First-principles data

Task: estimate the optB88-vdW//rev-vdW-DF2 result for SiH3 adsorbed on Si-terminated PtSi(011) (axes b < a < c) precovered with 3.8 CH3 per nm² (simulation cell of 1.58 nm² in the surface plane) (remark: the same calculation in rev-vdW-DF2 missed its lab check on clean surfaces).
Answer: formation energy referenced to gas-phase SiH$_4$ and H$_2$ -0.88 eV and change in adsorption energy relative to the clean surface (positive = weaker binding) 0.03 eV

Q: What does r2SCAN+rVV10//rev-vdW-DF2 give for the reaction CH3* → CH2* + H* on Al/Cu-terminated θ-CuAl2(101) (remark: not checked against measurements)?
A: The ΔE$_{rxn}$ (species adsorbed separately) is 0.50 eV.